Simulation summary

cubic ZrSrO3 in Pm-3m
functional: r2SCAN0
computed band gap: 6.1 eV

Ca2Si3C in R32, +1.2% uniaxial strain along [1-100]
functional: GGA-PBE
density of states within about 0.4 eV of the Fermi level: 0.300 states/eV per atom
energy relative to the unstrained cell: 0.640 meV/atom
uniaxial stress, positive in tension: 0.971 GPa

alpha-TeO2 in P41212, -3.6% uniaxial strain along [110]
functional: GW (G0W0@PBE)
computed band gap: 3.7 eV
expt.: unstrained TeO2 (α, P41212): optical gap 3.75 eV

CrMo7N8 in P3m1, +3.6% biaxial strain in the (0001) plane
functional: GGA-PBEsol
lattice constant a: 5.856 Å
lattice constant c: 5.434 Å
density: 8.599 g/cm³
mean distance to the nearest neighbour: 2.112 Å
shortest distance from Cr to its first shell of neighbours: 2.052 Å
longest distance from Cr to its first shell of neighbours: 2.195 Å

PtNi in R-3m, +2.4% uniaxial strain along [0001]
functional: GGA-PBEsol
volume: 13 Å³/atom

SnCs2I6 in Fm-3m, -1% uniaxial strain along [001]
functional: r²SCAN
density: 4.599 g/cm³
mean distance to the nearest neighbour: 3.171 Å
shortest distance from I to its first shell of neighbours: 2.880 Å
longest distance from I to its first shell of neighbours: 2.887 Å
mean transverse strain: 0.383 %

CrF2 in P21/c, -1.2% biaxial strain in the (100) plane
functional: r2SCAN+rVV10
largest spin moment on one atom: 3.084 μB
energy relative to the unstrained cell: 0.601 meV/atom
mean in-plane stress, positive in tension: -0.745 GPa
expt.: unstrained CrF2 (P21/c): ordered moment 3.96 μB (for Cr, 4.2 K)

NbLuO4 in P21
functional: GGA-PBE
remark: doubtful
hole mass (harmonic mean over directions): 1.982 m_e

protoenstatite (MgSiO3)
functional: DFT-LDA
longest distance from Mg to its first shell of neighbours: 2.264 Å

TaAs in I41md
functional: SevenNet-0 (machine-learned potential)
volume: 18 Å³/atom

Ga3In2AsN4 in P1
functional: r²SCAN
hole mass (harmonic mean over directions): 0.174 m_e

2H-WSe2, +1% uniaxial strain along [11-20]
functional: CHGNet 0.3.0+D3(BJ) (machine-learned potential)
energy relative to the unstrained cell: 0.760 meV/atom
uniaxial stress, positive in tension: 1.265 GPa